{"compound": "AuGe", "space_group": "P6₃/mmc", "method": "vdW-DF3-opt1", "mean density of states in a window of roughly ±0.2 eV centred on E_F [states/eV per atom]": 0.333, "⟨v_F⟩ [10⁵ m/s]": 10.67}
{"compound": "TaMoCo₄", "space_group": "F4̄3m", "system": "in the unit cell of HfMoCo₄", "method": "r2SCAN", "mean density of states in a window of roughly ±0.2 eV centred on E_F [states/eV per atom]": 0.860, "spin polarization near the Fermi level [%]": 0.67, "maximum local spin moment [Bohr magnetons]": 1.747, "orientationally averaged unscreened plasma frequency [eV]": 3.368, "ρ_0λ averaged over transport directions [10⁻¹⁶ Ω m²]": 13.01}
{"compound": "NbTaMo4", "space_group": "Cmmm", "method": "r2SCAN", "mean density of states in a window of roughly ±0.2 eV centred on E_F [states/eV per atom]": 0.409, "orientationally averaged unscreened plasma frequency [eV]": 6.976, "ρ_0λ averaged over transport directions [10⁻¹⁶ Ω m²]": 9.124}
{"compound": "Pt₂Cd₃", "space_group": "P3̄m1", "method": "PBEsol", "mean density of states in a window of roughly ±0.2 eV centred on E_F [states/eV per atom]": 0.381, "G_Hill [GPa]": 27.81, "isotropic Young's modulus in the Voigt–Reuss–Hill (VRH) scheme [GPa]": 77.47, "elastic constant C11 [GPa]": 155.9, "elastic constant C12 [GPa]": 112.4, "elastic constant C13 [GPa]": 78.14}
{"compound": "CeCoIrGe₂", "space_group": "I4̄m2", "method": "PBEsol+SOC", "mean density of states in a window of roughly ±0.2 eV centred on E_F [states/eV per atom]": 1.508, "maximum local spin moment [Bohr magnetons]": 0.261, "max. abs. orbital moment on a single atom [Bohr magnetons]": 0.298}
{"compound": "Ba₂Cu", "space_group": "I4/mmm", "method": "r2SCAN+SOC", "mean density of states in a window of roughly ±0.2 eV centred on E_F [states/eV per atom]": 0.820, "⟨v_F⟩ [10⁵ m/s]": 4.087}
{"compound": "HfPt₅", "space_group": "Cmmm", "method": "PBEsol+SOC", "mean density of states in a window of roughly ±0.2 eV centred on E_F [states/eV per atom]": 0.706}
{"compound": "TaVGe", "space_group": "Fmmm", "method": "r2SCAN", "mean density of states in a window of roughly ±0.2 eV centred on E_F [states/eV per atom]": 0.760, "orientationally averaged unscreened plasma frequency [eV]": 3.498, "ρ_0λ averaged over transport directions [10⁻¹⁶ Ω m²]": 13.22}
{"compound": "Ti3Ni3GeSi2", "space_group": "P-62m", "method": "HSE06", "mean density of states in a window of roughly ±0.2 eV centred on E_F [states/eV per atom]": 0.369}
{"compound": "Cu5SbTe2", "space_group": "I4/mmm", "method": "LDA", "mean density of states in a window of roughly ±0.2 eV centred on E_F [states/eV per atom]": 0.403}
{"compound": "LaRhGe3", "space_group": "I4mm", "system": "on the lattice of LaCoGe3", "method": "r2SCAN", "mean density of states in a window of roughly ±0.2 eV centred on E_F [states/eV per atom]": 0.294}
{"compound": "LaYPtPd", "space_group": "F-43m", "method": "PBEsol", "mean density of states in a window of roughly ±0.2 eV centred on E_F [states/eV per atom]": 0.705, "⟨v_F⟩ [10⁵ m/s]": 5.718, "G_Hill [GPa]": 23.96, "isotropic Young's modulus in the Voigt–Reuss–Hill (VRH) scheme [GPa]": 66.44, "elastic constant C11 [GPa]": 138.4, "elastic constant C12 [GPa]": 77.09}
{"compound": "Mn₂InGe", "space_group": "I4mm", "method": "PBEsol", "mean density of states in a window of roughly ±0.2 eV centred on E_F [states/eV per atom]": 0.655, "⟨v_F⟩ [10⁵ m/s]": 1.745, "spin polarization near the Fermi level [%]": 10.50, "G_Hill [GPa]": 81.70, "isotropic Young's modulus in the Voigt–Reuss–Hill (VRH) scheme [GPa]": 206.6, "elastic constant C11 [GPa]": 261.1}
{"compound": "Y₂Ag₃", "space_group": "I4/mmm", "system": "in the unit cell of Sc₂Ag₃", "method": "r2SCAN", "mean density of states in a window of roughly ±0.2 eV centred on E_F [states/eV per atom]": 0.572, "orientationally averaged unscreened plasma frequency [eV]": 4.577, "unscreened plasma energy in the basal plane [eV]": 4.769, "ω_p ∥ c [eV]": 4.168, "ρ_0λ averaged over transport directions [10⁻¹⁶ Ω m²]": 12.80, "ab-plane ρ × λ [10⁻¹⁶ Ω m²]": 12.16}
{"compound": "LuTi₂InC", "space_group": "P4/mmm", "method": "SOGGA", "mean density of states in a window of roughly ±0.2 eV centred on E_F [states/eV per atom]": 0.704, "G_Hill [GPa]": 96.89, "isotropic Young's modulus in the Voigt–Reuss–Hill (VRH) scheme [GPa]": 233.9, "elastic constant C11 [GPa]": 288.8, "elastic constant C12 [GPa]": 82.54, "elastic constant C13 [GPa]": 42.85}
{"compound": "TiRuW₂N₄", "space_group": "Amm2", "method": "r2SCAN", "mean density of states in a window of roughly ±0.2 eV centred on E_F [states/eV per atom]": 0.422}
{"compound": "CaRu₃B₂", "space_group": "P6/mmm", "system": "in the unit cell of CaCo₃B₂", "method": "PBEsol", "mean density of states in a window of roughly ±0.2 eV centred on E_F [states/eV per atom]": 0.735, "orientationally averaged unscreened plasma frequency [eV]": 6.060, "unscreened plasma energy in the basal plane [eV]": 4.883, "ω_p ∥ c [eV]": 7.904, "ρ_0λ averaged over transport directions [10⁻¹⁶ Ω m²]": 6.332, "ab-plane ρ × λ [10⁻¹⁶ Ω m²]": 8.734}
{"compound": "ordered MoGe₀.₅Si₁.₅", "space_group": "Amm2", "method": "HSE06", "mean density of states in a window of roughly ±0.2 eV centred on E_F [states/eV per atom]": 0.053}
{"compound": "WIrCuAl₃", "space_group": "P2/m", "method": "HSE06", "mean density of states in a window of roughly ±0.2 eV centred on E_F [states/eV per atom]": 0.352}
{"compound": "InCuSn", "space_group": "F-43m", "method": "HSE06", "mean density of states in a window of roughly ±0.2 eV centred on E_F [states/eV per atom]": 0.322, "⟨v_F⟩ [10⁵ m/s]": 13.16, "G_Hill [GPa]": 24.88, "isotropic Young's modulus in the Voigt–Reuss–Hill (VRH) scheme [GPa]": 66.10, "elastic constant C11 [GPa]": 100.5, "elastic constant C12 [GPa]": 46.16}
{"compound": "SrCa₃Rh", "space_group": "Pm3̄m", "method": "r2SCAN", "mean density of states in a window of roughly ±0.2 eV centred on E_F [states/eV per atom]": 0.814, "orientationally averaged unscreened plasma frequency [eV]": 3.726, "ρ_0λ averaged over transport directions [10⁻¹⁶ Ω m²]": 18.58}
{"compound": "MoCuNi₂", "space_group": "I4/mmm", "system": "in the unit cell of MoPtNi₂", "method": "TM", "mean density of states in a window of roughly ±0.2 eV centred on E_F [states/eV per atom]": 1.024, "⟨v_F⟩ [10⁵ m/s]": 1.897, "spin polarization near the Fermi level [%]": 11.88, "maximum local spin moment [Bohr magnetons]": 0.330}
{"compound": "1T-tantalum diselenide", "method": "r2SCAN+rVV10", "mean density of states in a window of roughly ±0.2 eV centred on E_F [states/eV per atom]": 0.512, "⟨v_F⟩ [10⁵ m/s]": 5.284}
{"compound": "HfMoTi₂N₄", "space_group": "Pmm2", "method": "HSE06", "mean density of states in a window of roughly ±0.2 eV centred on E_F [states/eV per atom]": 0.247}